Cd2Zn3SSe4 (R3m) by PET-OMat-S+D3(BJ) (machine-learned potential) → lowest ω_opt(Γ) (< 0 if imaginary) 26.88 1/cm
cubic GaNi4Lu (F-43m) by PBEsol → formation energy from the elements -0.4 eV/atom